Simulation summary

r²SCAN+rVV10 shifted to the HSE06 gap predicts that BiClF₂ in Cmcm has a static refractive index n(0) of 2.07, a high-frequency dielectric constant ε∞ of 4.30, a real refractive index (589 nm) of 2.14, a long-wavelength birefringence of 0.374, an optical anisotropy Δn (589 nm) of 0.442 and an Abbe no. of 23.
r²SCAN shifted to the HSE06 gap predicts that TcAgLi₂F₈ in Cmmm has a static refractive index n(0) of 1.78, a high-frequency dielectric constant ε∞ of 3.17, a real refractive index (589 nm) of 2.05, a long-wavelength birefringence of 0.366, an optical anisotropy Δn (589 nm) of 0.832 and a direct-transition absorption onset at α = 1 × 10⁴ cm⁻¹ of 2.22 eV.
r²SCAN shifted to the HSE06 gap gives CuGaO2 in Pna21 a static refractive index n(0) of 2.17, a high-frequency dielectric constant ε∞ of 4.71, a real refractive index (589 nm) of 2.46, a long-wavelength birefringence of 0.088, an optical anisotropy Δn (589 nm) of 0.393 and a direct-transition absorption onset at α = 1 × 10⁴ cm⁻¹ of 1.82 eV.
r²SCAN+U shifted to the HSE06 gap predicts that VAl₂O₅ in Cmcm has a static refractive index n(0) of 1.97, a high-frequency dielectric constant ε∞ of 3.87, a real refractive index (589 nm) of 2.04, a long-wavelength birefringence of 0.048, an optical anisotropy Δn (589 nm) of 0.066 and a direct-transition absorption onset at α = 1 × 10⁴ cm⁻¹ of 2.43 eV.
r²SCAN+U+rVV10 shifted to the HSE06 gap gives WRb₂SCl₅ in I4mm a static refractive index n(0) of 2.03, a high-frequency dielectric constant ε∞ of 4.14, a real refractive index (589 nm) of 2.21, a long-wavelength birefringence of 0.309, an optical anisotropy Δn (589 nm) of 0.519 and a direct-transition absorption onset at α = 1 × 10⁴ cm⁻¹ of 2.43 eV.
r²SCAN+rVV10 shifted to the HSE06 gap gives C13H14N4S in Pc a static refractive index n(0) of 1.79, a high-frequency dielectric constant ε∞ of 3.21, a real refractive index (589 nm) of 1.84, a long-wavelength birefringence of 0.123, an optical anisotropy Δn (589 nm) of 0.137 and an Abbe no. of 23.
r²SCAN+rVV10 shifted to the HSE06 gap predicts that Y₂Cs₃I₉ in P6₃/mmc has a static refractive index n(0) of 1.95, a high-frequency dielectric constant ε∞ of 3.82, a real refractive index (589 nm) of 2.03, a long-wavelength birefringence of 0.009, an optical anisotropy Δn (589 nm) of 0.010 and an Abbe no. of 17.
r²SCAN shifted to the HSE06 gap gives GaAgSrF₆ in P3̄1c a static refractive index n(0) of 1.50, a high-frequency dielectric constant ε∞ of 2.26, a real refractive index (589 nm) of 1.51, a long-wavelength birefringence of 0.020, an optical anisotropy Δn (589 nm) of 0.021 and an Abbe no. of 74.
r²SCAN+rVV10 shifted to the HSE06 gap gives GaYSr₂Te₅ in Cmc2₁ a static refractive index n(0) of 2.79, a high-frequency dielectric constant ε∞ of 7.78, a real refractive index (589 nm) of 3.05, a long-wavelength birefringence of 0.150, an optical anisotropy Δn (589 nm) of 0.180 and a direct-transition absorption onset at α = 1 × 10⁴ cm⁻¹ of 1.33 eV.
r²SCAN shifted to the HSE06 gap gives PdRaPoO₆ in P312 a static refractive index n(0) of 2.19, a high-frequency dielectric constant ε∞ of 4.81, a real refractive index (589 nm) of 2.31, a long-wavelength birefringence of 0.161, an optical anisotropy Δn (589 nm) of 0.201 and an Abbe no. of 12.
r²SCAN shifted to the HSE06 gap predicts that Np₂H₄S in R3̄m has a static refractive index n(0) of 2.76, a high-frequency dielectric constant ε∞ of 7.62, a real refractive index (589 nm) of 3.22, a long-wavelength birefringence of 0.180, an optical anisotropy Δn (589 nm) of 0.612 and a direct-transition absorption onset at α = 1 × 10⁴ cm⁻¹ of 1.96 eV.
r²SCAN+U shifted to the HSE06 gap gives MnBO3 in R-3 a static refractive index n(0) of 2.54, a high-frequency dielectric constant ε∞ of 6.46, a real refractive index (589 nm) of 2.80, a long-wavelength birefringence of 0.110, an optical anisotropy Δn (589 nm) of 0.738 and a direct-transition absorption onset at α = 1 × 10⁴ cm⁻¹ of 1.80 eV.
r²SCAN shifted to the HSE06 gap predicts that Mo₃Cs₂O₁₀ in C2/c has a static refractive index n(0) of 1.88, a high-frequency dielectric constant ε∞ of 3.52, a real refractive index (589 nm) of 1.92, a long-wavelength birefringence of 0.043, an optical anisotropy Δn (589 nm) of 0.046 and an Abbe no. of 27.
r²SCAN shifted to the HSE06 gap gives Zr₂P₂O₁₂S in Cc a static refractive index n(0) of 1.64, a high-frequency dielectric constant ε∞ of 2.68, a real refractive index (589 nm) of 1.66, a long-wavelength birefringence of 0.014, an optical anisotropy Δn (589 nm) of 0.015 and an Abbe no. of 46.
r²SCAN+rVV10 shifted to the HSE06 gap gives Bi₄Se₅S in C2/m a static refractive index n(0) of 4.12, a high-frequency dielectric constant ε∞ of 17.0, a real refractive index (589 nm) of 4.54, a long-wavelength birefringence of 0.582, an optical anisotropy Δn (589 nm) of 0.398 and a direct-transition absorption onset at α = 1 × 10⁴ cm⁻¹ of 1.07 eV.
r²SCAN shifted to the HSE06 gap with spin–orbit coupling predicts that Bi₂K₈Se in Immm has a static refractive index n(0) of 2.68, a high-frequency dielectric constant ε∞ of 7.17, a real refractive index (589 nm) of 2.79, a long-wavelength birefringence of 0.029, an optical anisotropy Δn (589 nm) of 0.213 and a direct-transition absorption onset at α = 1 × 10⁴ cm⁻¹ of 0.59 eV.
r²SCAN shifted to the HSE06 gap predicts that OsKRbF₆ in P312 has a static refractive index n(0) of 1.44, a high-frequency dielectric constant ε∞ of 2.07, a real refractive index (589 nm) of 1.45, a long-wavelength birefringence of 0.015, an optical anisotropy Δn (589 nm) of 0.016 and a direct-transition absorption onset at α = 1 × 10⁴ cm⁻¹ of 6.75 eV.
r²SCAN+rVV10 shifted to the HSE06 gap gives ZrIn₃F₇ in P1 a static refractive index n(0) of 2.05, a high-frequency dielectric constant ε∞ of 4.19, a real refractive index (589 nm) of 2.19, a long-wavelength birefringence of 0.159, an optical anisotropy Δn (589 nm) of 0.235 and an Abbe no. of 8.8.
r²SCAN+U shifted to the HSE06 gap gives BaCoP₂O₈ in C2/m a static refractive index n(0) of 2.07, a high-frequency dielectric constant ε∞ of 4.27, a real refractive index (589 nm) of 2.34, a long-wavelength birefringence of 0.211, an optical anisotropy Δn (589 nm) of 0.532 and a direct-transition absorption onset at α = 1 × 10⁴ cm⁻¹ of 2.43 eV.
r²SCAN shifted to the HSE06 gap gives InCu₂AgF₈ in I4̄ a static refractive index n(0) of 1.70, a high-frequency dielectric constant ε∞ of 2.88, a real refractive index (589 nm) of 1.81, a long-wavelength birefringence of 0.102, an optical anisotropy Δn (589 nm) of 0.160 and a direct-transition absorption onset at α = 1 × 10⁴ cm⁻¹ of 2.70 eV.
r²SCAN shifted to the HSE06 gap gives ZnTiSiO5 in Cc a static refractive index n(0) of 1.90, a high-frequency dielectric constant ε∞ of 3.62, a real refractive index (589 nm) of 1.95, a long-wavelength birefringence of 0.066, an optical anisotropy Δn (589 nm) of 0.073 and an Abbe no. of 29.
r²SCAN+rVV10 shifted to the HSE06 gap gives CsRbNaBi in P63mc a static refractive index n(0) of 2.80, a high-frequency dielectric constant ε∞ of 7.84, a real refractive index (589 nm) of 3.11, a long-wavelength birefringence of 0.182, an optical anisotropy Δn (589 nm) of 0.227 and a direct-transition absorption onset at α = 1 × 10⁴ cm⁻¹ of 0.75 eV.
r²SCAN+rVV10 shifted to the HSE06 gap predicts that LuKS₂ in P6₃/mmc has a static refractive index n(0) of 2.17, a high-frequency dielectric constant ε∞ of 4.72, a real refractive index (589 nm) of 2.26, a long-wavelength birefringence of 0.091, an optical anisotropy Δn (589 nm) of 0.113 and an Abbe no. of 18.
r²SCAN+U shifted to the HSE06 gap predicts that pyrochlore Mn₂Lu₂O₇ has a static refractive index n(0) of 2.44, a high-frequency dielectric constant ε∞ of 5.94, a real refractive index (589 nm) of 2.61, a direct-transition absorption onset at α = 1 × 10⁴ cm⁻¹ of 2.87 eV, a calculated energy difference ΔE (absorption onset minus band gap) of 0.14 eV and a direct-transition absorption onset at α = 10 × 10⁴ cm⁻¹ of 3.27 eV.
r²SCAN+rVV10 shifted to the HSE06 gap gives UHgCa₂S₆ in R3 a static refractive index n(0) of 2.46, a high-frequency dielectric constant ε∞ of 6.04, a real refractive index (589 nm) of 2.71, a long-wavelength birefringence of 0.184, an optical anisotropy Δn (589 nm) of 0.257 and a direct-transition absorption onset at α = 1 × 10⁴ cm⁻¹ of 2.61 eV.
r²SCAN shifted to the HSE06 gap gives Au₃K₄I in R3̄m a static refractive index n(0) of 2.36, a high-frequency dielectric constant ε∞ of 5.59, a real refractive index (589 nm) of 2.72, a long-wavelength birefringence of 0.015, an optical anisotropy Δn (589 nm) of 0.041 and a direct-transition absorption onset at α = 1 × 10⁴ cm⁻¹ of 2.44 eV.
r²SCAN+rVV10 shifted to the HSE06 gap gives C₅H₆N₂O₂S in P1̄ a static refractive index n(0) of 1.76, a high-frequency dielectric constant ε∞ of 3.08, a real refractive index (589 nm) of 1.79, a long-wavelength birefringence of 0.309, an optical anisotropy Δn (589 nm) of 0.346 and an Abbe no. of 28.
r²SCAN+rVV10 shifted to the HSE06 gap gives C10H17NO6 in P21 a static refractive index n(0) of 1.60, a high-frequency dielectric constant ε∞ of 2.55, a real refractive index (589 nm) of 1.61, a long-wavelength birefringence of 0.031, an optical anisotropy Δn (589 nm) of 0.034 and an Abbe no. of 65.
r²SCAN+U+rVV10 shifted to the HSE06 gap gives C₄H₁₂CoO₉ in Cc a static refractive index n(0) of 1.63, a high-frequency dielectric constant ε∞ of 2.66, a real refractive index (589 nm) of 1.66, a long-wavelength birefringence of 0.127, an optical anisotropy Δn (589 nm) of 0.136 and an Abbe no. of 30.
r²SCAN shifted to the HSE06 gap predicts that Ca₄GeP₄ in P4₂/nmc has a static refractive index n(0) of 2.88, a high-frequency dielectric constant ε∞ of 8.29, a real refractive index (589 nm) of 3.40, a long-wavelength birefringence of 0.029, an optical anisotropy Δn (589 nm) of 0.030 and a direct-transition absorption onset at α = 1 × 10⁴ cm⁻¹ of 1.63 eV.
r²SCAN+U+rVV10 shifted to the HSE06 gap gives MnSrCsCl₆ in C2 a static refractive index n(0) of 1.69, a high-frequency dielectric constant ε∞ of 2.85, a real refractive index (589 nm) of 1.79, a long-wavelength birefringence of 0.132, an optical anisotropy Δn (589 nm) of 0.214 and a direct-transition absorption onset at α = 1 × 10⁴ cm⁻¹ of 2.09 eV.
r²SCAN+rVV10 shifted to the HSE06 gap predicts that CsK2ScCl6 in R3 has a static refractive index n(0) of 1.60, a high-frequency dielectric constant ε∞ of 2.57, a real refractive index (589 nm) of 1.62, a long-wavelength birefringence of 0.003, an optical anisotropy Δn (589 nm) of 0.003 and an Abbe no. of 39.